Simulation summary

orthorhombic Sb2 Sc1 Y3 (Ibam, No. 72) by r2SCAN+rVV10 => average QTAIM charge of Y 1.30 e, average QTAIM charge of Sb -2.18 e